Relaxed structures from a DFT study of Ni on In's site at the In core of the 30° Shockley partial in InP (F-43m)

They can include metastable forms and reference structures, such as a clean host or a free molecule. Learned potentials proposed many of the starting structures, and made any amorphous part.

The defect in the dipole's cell (In287NiP288, charge +1, net moment 2 μB), relaxed in r2SCAN:
576
Lattice="22.3452 -20.4671 0.9988 21.172 20.4671 -0.9253 0 0 16.707" pbc="T T T"
P 13.006 9.795 -0.397
P 27.514 9.782 -0.255
In 15.433 10.642 -0.276
In 29.913 10.639 -0.347
P 15.463 13.207 -0.261
P 17.896 6.395 -0.219
P 25.143 6.379 -0.183
In 20.315 7.234 -0.182
In 27.546 7.229 -0.24
P 20.285 9.789 -0.206
In 22.699 10.633 -0.201
P 22.699 13.19 -0.17
In 25.106 14.038 -0.204
In 17.889 14.053 -0.183
P 22.813 2.971 -0.091
In 17.971 3.843 -0.143
In 25.215 3.826 -0.11
P 17.957 16.612 -0.101
P 25.129 16.594 -0.125
In 20.384 17.475 -0.074
In 15.864 0.446 0.043
In 22.95 0.419 0.048
P 13.526 -0.477 0.142
P 20.546 -0.427 0.054
P 27.924 -0.411 0.095
In 30.357 0.486 0.111
P 18.301 -3.828 0.211
P 25.601 -3.822 0.223
In 20.708 -2.979 0.181
In 13.552 -3.033 0.293
In 28.022 -2.967 0.278
P 30.532 -7.217 0.408
P 32.965 -3.71 0.418
In 11.18 -6.566 0.479
In 32.943 -6.298 0.511
P 11.229 -4.051 0.491
P 8.741 -7.287 0.613
In 6.348 -3.009 0.732
In 35.396 -2.835 0.819
P 6.39 -0.444 0.868
In 4.056 0.47 0.983
P 42.938 -0.432 1.074
In 40.541 0.431 1.126
P 35.452 -0.272 1.169
P 4.408 3.005 1.236
In 6.86 3.835 1.302
P 6.923 6.392 1.422
In 35.88 3.862 1.499
P 35.963 6.417 1.545
P 9.975 -0.637 1.629
In 9.361 7.208 1.622
P 11.894 2.924 1.721
In 31.152 7.282 1.694
P 31.136 9.825 1.723
In 11.796 10.676 1.672
P 33.577 2.825 1.774
P 14.246 6.388 1.771
P 28.763 6.397 1.84
P 16.652 9.797 1.824
In 26.312 10.631 1.841
In 14.304 3.83 1.852
In 28.809 3.842 1.918
P 21.526 6.382 1.915
In 16.669 7.237 1.858
In 23.936 7.228 1.907
P 23.905 9.784 1.886
In 19.074 10.641 1.88
P 19.09 13.2 1.909
P 26.306 13.186 1.871
In 21.506 14.05 1.927
P 19.187 2.981 1.967
P 26.42 2.973 1.982
In 21.598 3.827 1.987
P 21.563 16.609 2.011
In 23.975 17.472 1.989
P 24.185 -0.439 2.133
In 12.245 0.412 2.144
In 26.581 0.422 2.106
Ni 33.573 0.598 2.099
In 21.942 -16.611 2.229
P 16.955 -0.422 2.193
In 19.357 0.432 2.15
P 19.535 -17.478 2.267
P 22.011 -14.053 2.325
In 24.428 -13.2 2.336
In 21.998 -6.389 2.345
P 21.935 -3.833 2.274
In 17.107 -2.976 2.304
In 24.348 -2.99 2.288
P 31.577 -0.266 2.314
In 17.195 -13.201 2.384
P 17.201 -10.644 2.418
P 24.455 -10.638 2.372
In 19.609 -9.792 2.371
In 26.877 -9.788 2.422
P 19.586 -7.236 2.358
P 26.88 -7.222 2.398
In 14.756 -6.401 2.444
P 14.713 -3.845 2.408
P 29.29 -3.781 2.391
In 29.303 -6.356 2.476
In 9.964 -3.103 2.473
In 31.714 -2.853 2.473
P 31.729 -10.682 2.57
In 12.378 -9.817 2.557
P 12.36 -7.268 2.603
P 34.162 -7.213 2.611
In 7.537 -6.441 2.712
In 36.59 -6.374 2.806
P 7.562 -3.888 2.77
In 7.822 0.43 2.798
P 36.644 -3.808 2.868
In 39.092 -2.989 2.987
P 2.959 -0.434 3.088
In 0.568 0.44 3.138
P 39.299 -0.434 3.179
In 36.903 0.433 3.178
P 8.136 2.93 3.374
P 37.124 2.982 3.53
In 34.772 7.27 3.641
In 10.595 3.727 3.748
In 32.359 3.953 3.717
P 10.586 6.312 3.733
P 32.351 6.482 3.773
In 13.002 7.217 3.841
P 13.006 9.793 3.78
In 29.932 10.647 3.829
In 27.555 7.245 3.93
P 27.526 9.798 3.922
In 15.428 10.652 3.899
P 15.449 13.22 3.909
P 15.529 2.974 3.978
P 30.002 2.993 4.003
In 17.955 3.824 4.039
P 17.888 6.382 3.959
P 25.153 6.383 3.994
In 20.308 7.229 3.997
P 20.286 9.787 3.97
In 22.701 10.638 3.977
P 22.714 13.198 4.005
In 17.877 14.054 3.995
In 25.125 14.055 3.973
P 25.189 16.617 4.05
P 22.817 2.974 4.086
In 25.216 3.827 4.065
P 17.935 16.614 4.081
In 20.36 17.471 4.105
P 27.689 -0.463 4.249
P 20.595 -0.432 4.226
In 15.665 0.429 4.244
In 22.991 0.423 4.219
In 30.032 0.427 4.217
P 23.128 -17.471 4.318
In 25.551 -16.61 4.33
In 18.338 -16.612 4.364
P 25.628 -14.053 4.429
In 20.802 -13.199 4.418
P 23.211 -7.239 4.441
In 18.381 -6.391 4.449
P 18.323 -3.836 4.385
P 25.568 -3.846 4.396
In 20.725 -2.985 4.357
In 27.986 -3.003 4.445
P 13.225 -0.433 4.37
P 18.395 -14.055 4.458
In 28.053 -13.208 4.501
P 20.816 -10.642 4.457
P 28.09 -10.644 4.522
In 16.003 -9.798 4.516
In 23.231 -9.796 4.456
P 15.978 -7.247 4.515
In 25.63 -6.401 4.472
In 13.478 -2.985 4.475
P 13.602 -10.657 4.611
In 30.516 -9.798 4.637
P 30.53 -7.223 4.582
P 32.99 -3.756 4.583
In 11.117 -6.359 4.665
In 32.95 -6.336 4.678
P 11.061 -3.768 4.684
P 8.738 -7.265 4.792
In 6.435 -3 4.9
In 33.444 0.641 4.936
In 35.441 -2.977 4.972
P 6.731 -0.439 4.991
In 4.284 0.429 5.124
P 35.709 -0.433 5.284
P 42.845 -0.434 5.262
In 40.45 0.438 5.31
P 4.444 2.983 5.401
In 6.884 3.817 5.459
In 35.937 3.891 5.611
P 6.933 6.38 5.584
P 35.969 6.437 5.717
P 33.544 3.06 5.776
In 9.364 7.206 5.79
P 11.845 2.889 5.929
In 31.153 7.268 5.89
P 31.138 9.815 5.906
In 11.795 10.67 5.851
In 14.277 3.799 6.041
P 14.232 6.365 5.953
P 28.756 6.407 6.02
In 16.658 7.225 6.033
P 16.647 9.789 5.994
In 26.31 10.626 6.019
P 19.192 2.98 6.142
In 28.796 3.858 6.067
P 21.528 6.381 6.09
In 23.938 7.226 6.081
P 23.903 9.781 6.062
In 19.07 10.635 6.054
P 19.091 13.195 6.078
P 26.3 13.179 6.054
In 21.508 14.05 6.097
In 23.981 17.48 6.146
P 31.451 -0.387 6.23
P 26.414 2.974 6.166
In 21.602 3.826 6.165
P 21.569 16.609 6.174
P 16.974 -0.432 6.291
P 24.158 -0.442 6.343
In 19.369 0.43 6.285
In 26.544 0.424 6.341
P 19.512 -17.477 6.448
In 21.923 -16.612 6.412
P 21.999 -14.054 6.501
In 24.415 -13.198 6.515
P 24.445 -10.64 6.548
P 19.583 -7.234 6.543
In 21.995 -6.392 6.526
P 14.713 -3.855 6.534
P 21.93 -3.836 6.461
In 17.105 -2.985 6.46
In 24.342 -2.994 6.471
In 17.202 -13.189 6.556
P 17.202 -10.636 6.601
In 19.611 -9.79 6.551
In 26.868 -9.799 6.602
P 26.865 -7.237 6.573
In 14.761 -6.41 6.601
P 29.256 -3.821 6.557
In 31.675 -2.923 6.593
In 12.108 0.405 6.567
P 31.728 -10.685 6.743
In 12.377 -9.825 6.692
P 12.362 -7.277 6.692
In 29.288 -6.387 6.652
P 34.161 -7.221 6.794
In 7.531 -6.455 6.901
In 9.929 -3.102 6.913
In 36.591 -6.39 6.999
P 7.531 -3.907 6.991
P 36.638 -3.822 7.086
In 39.079 -2.983 7.174
P 2.988 -0.424 7.175
In 0.589 0.439 7.248
In 7.68 0.446 7.226
P 39.22 -0.42 7.388
In 36.817 0.486 7.453
P 8.091 2.965 7.577
P 9.934 -0.628 7.739
P 37.072 3.022 7.71
In 34.767 7.284 7.818
In 10.562 3.745 7.944
In 32.369 3.853 7.912
P 10.575 6.325 7.912
P 32.373 6.412 7.95
In 12.997 7.218 8.019
P 13.006 9.791 7.958
In 29.917 10.632 8.006
P 17.896 6.396 8.135
In 27.546 7.232 8.116
P 20.284 9.789 8.148
P 27.515 9.783 8.102
In 15.433 10.64 8.076
P 15.461 13.205 8.089
P 15.56 2.98 8.153
P 29.998 3.004 8.161
In 17.972 3.843 8.213
In 25.212 3.826 8.249
P 25.144 6.379 8.175
In 20.316 7.233 8.173
In 22.698 10.633 8.154
P 22.698 13.19 8.184
In 25.105 14.038 8.151
In 17.887 14.051 8.167
P 17.956 16.613 8.245
P 25.128 16.593 8.229
In 30.211 0.47 8.298
P 22.811 2.97 8.269
In 20.383 17.477 8.276
P 20.541 -0.429 8.414
P 27.823 -0.436 8.405
In 15.867 0.446 8.399
In 22.943 0.418 8.413
P 23.137 -17.474 8.482
In 18.318 -16.613 8.543
In 25.561 -16.614 8.489
In 20.706 -2.981 8.535
P 13.527 -0.477 8.498
P 18.388 -14.055 8.634
P 25.631 -14.057 8.594
In 20.799 -13.202 8.597
P 20.818 -10.644 8.635
In 23.232 -9.796 8.636
P 23.217 -7.238 8.618
In 18.366 -6.386 8.628
In 25.635 -6.396 8.649
P 18.299 -3.829 8.564
P 25.58 -3.837 8.573
In 13.553 -3.033 8.647
In 27.999 -2.989 8.617
In 28.06 -13.223 8.668
P 28.091 -10.657 8.696
In 15.988 -9.791 8.694
P 15.958 -7.236 8.696
P 32.962 -3.745 8.747
P 13.577 -10.63 8.789
In 30.516 -9.808 8.814
P 30.526 -7.232 8.76
In 11.181 -6.568 8.832
P 11.23 -4.052 8.845
In 32.944 -6.333 8.853
P 8.744 -7.293 8.968
In 6.348 -3.01 9.087
In 35.408 -2.958 9.175
P 6.389 -0.445 9.22
In 4.053 0.469 9.333
P 42.918 -0.429 9.417
In 40.517 0.434 9.454
P 35.639 -0.408 9.561
P 4.407 3.003 9.589
In 6.859 3.833 9.655
In 35.95 3.915 9.838
P 6.921 6.39 9.776
P 35.975 6.455 9.894
P 9.975 -0.638 9.983
In 9.359 7.204 9.976
In 31.158 7.267 10.045
In 11.793 10.67 10.028
P 11.894 2.924 10.075
P 33.538 3.146 10.059
P 14.244 6.388 10.127
P 31.141 9.814 10.076
In 14.304 3.83 10.207
P 28.768 6.392 10.195
In 16.668 7.238 10.212
P 16.65 9.799 10.178
P 23.906 9.783 10.241
In 19.072 10.641 10.233
In 26.314 10.63 10.199
P 26.307 13.185 10.226
P 19.19 2.981 10.324
P 26.431 2.97 10.34
In 21.603 3.827 10.348
In 28.818 3.839 10.271
P 21.528 6.382 10.271
In 23.94 7.227 10.265
P 19.087 13.201 10.261
In 21.504 14.051 10.279
In 23.974 17.473 10.342
P 21.56 16.61 10.363
P 24.193 -0.438 10.496
P 31.305 -0.447 10.469
In 12.244 0.411 10.499
In 19.361 0.432 10.512
In 26.591 0.419 10.478
In 33.55 0.67 10.517
P 19.517 -17.478 10.613
In 21.931 -16.616 10.579
P 21.934 -3.832 10.628
In 24.347 -2.991 10.645
P 16.958 -0.422 10.551
P 22.003 -14.058 10.676
In 17.21 -13.181 10.735
In 24.42 -13.209 10.689
P 24.445 -10.649 10.725
In 19.615 -9.786 10.724
P 19.587 -7.231 10.712
P 26.858 -7.245 10.75
In 21.999 -6.387 10.699
P 29.24 -3.836 10.737
In 17.108 -2.976 10.659
P 17.205 -10.63 10.771
In 26.866 -9.806 10.776
In 14.756 -6.402 10.798
In 29.28 -6.4 10.829
P 14.714 -3.845 10.762
In 9.964 -3.104 10.827
In 31.664 -2.98 10.795
P 31.726 -10.686 10.924
In 12.38 -9.82 10.911
P 12.361 -7.271 10.957
P 34.16 -7.219 10.967
In 7.54 -6.446 11.067
P 7.562 -3.893 11.124
In 36.596 -6.405 11.172
P 36.655 -3.841 11.246
In 7.821 0.43 11.151
In 39.103 -3.009 11.345
P 2.955 -0.433 11.437
P 39.362 -0.456 11.549
In 0.562 0.44 11.481
In 37 0.422 11.619
P 8.136 2.93 11.728
P 37.112 2.985 11.889
In 34.785 7.277 12.008
In 10.593 3.727 12.102
P 10.585 6.312 12.088
P 32.357 6.513 12.15
P 13.003 9.795 12.139
In 32.356 3.995 12.171
In 13 7.219 12.197
In 29.939 10.634 12.187
P 15.528 2.974 12.332
P 17.887 6.383 12.312
In 20.307 7.231 12.35
In 27.565 7.237 12.292
P 20.285 9.789 12.323
P 27.531 9.791 12.278
In 15.428 10.647 12.259
In 22.699 10.64 12.329
P 15.449 13.214 12.28
In 25.124 14.056 12.326
P 22.831 2.974 12.444
P 30.027 2.985 12.356
In 17.954 3.825 12.393
In 25.233 3.823 12.429
P 25.162 6.379 12.351
P 22.713 13.2 12.358
In 17.878 14.047 12.353
P 17.939 16.606 12.442
P 25.188 16.618 12.402
In 20.362 17.468 12.462
P 27.753 -0.453 12.609
P 20.613 -0.427 12.586
In 15.664 0.429 12.598
In 23.015 0.424 12.59
In 30.117 0.427 12.574
P 23.123 -17.471 12.667
In 18.339 -16.611 12.721
In 25.547 -16.611 12.681
P 18.328 -3.832 12.74
In 20.73 -2.981 12.714
P 13.224 -0.434 12.724
P 18.394 -14.053 12.811
P 25.626 -14.054 12.782
In 20.804 -13.199 12.772
P 20.816 -10.64 12.811
In 23.231 -9.794 12.811
P 23.212 -7.236 12.795
In 18.385 -6.387 12.804
In 25.631 -6.399 12.828
P 25.572 -3.841 12.752
In 13.478 -2.986 12.829
In 27.992 -3.001 12.805
In 28.052 -13.21 12.855
P 28.089 -10.646 12.876
In 16.008 -9.791 12.873
P 15.981 -7.241 12.869
P 30.53 -7.225 12.937
P 32.982 -3.744 12.934
P 13.607 -10.651 12.968
In 30.517 -9.801 12.993
In 11.117 -6.362 13.019
In 32.95 -6.333 13.033
P 11.06 -3.771 13.038
P 8.741 -7.276 13.146
In 6.434 -3 13.252
In 35.448 -2.991 13.342
P 6.729 -0.439 13.343
In 4.282 0.43 13.475
P 42.872 -0.438 13.62
P 35.816 -0.461 13.719
In 40.488 0.441 13.687
In 33.575 0.663 13.704
P 4.443 2.985 13.753
In 6.883 3.818 13.812
P 6.933 6.382 13.939
In 35.979 3.906 14.007
P 35.984 6.45 14.082
In 9.364 7.21 14.145
P 33.574 3.129 14.222
In 11.793 10.683 14.207
P 11.843 2.889 14.282
P 14.231 6.365 14.307
In 31.163 7.26 14.284
P 31.142 9.809 14.273
In 14.275 3.8 14.394
In 28.834 3.838 14.448
P 21.528 6.382 14.442
P 28.769 6.391 14.38
In 16.657 7.224 14.387
In 23.939 7.227 14.432
P 16.648 9.786 14.352
P 23.903 9.782 14.414
In 19.071 10.634 14.409
In 26.311 10.625 14.37
P 19.092 13.194 14.435
P 26.3 13.179 14.405
P 19.194 2.981 14.493
P 26.443 2.97 14.527
In 21.604 3.828 14.515
In 21.508 14.049 14.452
P 21.57 16.608 14.53
In 23.982 17.481 14.5
P 16.975 -0.431 14.643
P 31.462 -0.385 14.647
In 19.37 0.431 14.637
P 24.215 -0.43 14.706
In 26.623 0.422 14.722
P 19.514 -17.471 14.804
In 21.926 -16.608 14.764
P 21.941 -3.827 14.816
In 17.106 -2.984 14.814
In 24.355 -2.985 14.83
P 22.002 -14.051 14.856
In 17.215 -13.179 14.915
In 24.417 -13.194 14.868
P 24.448 -10.636 14.903
In 19.618 -9.783 14.907
P 19.59 -7.227 14.898
P 26.869 -7.231 14.927
In 22.003 -6.384 14.882
P 14.714 -3.854 14.888
P 29.263 -3.813 14.915
In 12.106 0.405 14.919
P 17.209 -10.627 14.957
In 26.871 -9.794 14.956
P 12.363 -7.278 15.047
In 14.761 -6.409 14.956
In 29.291 -6.379 15.007
In 31.687 -2.931 14.972
P 31.729 -10.68 15.1
In 12.379 -9.825 15.05
P 34.156 -7.204 15.156
In 7.531 -6.456 15.251
P 7.53 -3.907 15.343
In 9.929 -3.102 15.266
In 36.588 -6.379 15.366
P 36.631 -3.812 15.466
In 39.08 -2.988 15.534
P 2.996 -0.424 15.531
In 0.601 0.442 15.611
In 7.679 0.447 15.578
P 39.278 -0.432 15.76
In 36.89 0.47 15.911
P 8.09 2.966 15.929
P 9.932 -0.628 16.092
P 37.102 3.02 16.094
In 34.77 7.284 16.189
In 10.561 3.746 16.297
P 10.576 6.326 16.265
P 32.387 6.39 16.341
In 32.437 3.82 16.432
In 12.997 7.22 16.372
P 15.559 2.98 16.505
P 30.036 3.004 16.546
P 23.14 -17.47 16.835
In 25.564 -16.61 16.842
In 18.333 -16.605 16.911
P 25.634 -14.052 16.948
P 18.398 -14.049 16.992
In 20.806 -13.195 16.954
In 28.063 -13.217 17.022
P 20.825 -10.637 16.99
In 23.239 -9.787 16.991
P 23.227 -7.228 16.973
In 18.367 -6.385 16.982
In 25.647 -6.382 17.006
P 13.579 -10.63 17.146
P 28.095 -10.649 17.05
In 15.99 -9.791 17.052
P 15.959 -7.235 17.05
In 30.519 -9.795 17.17
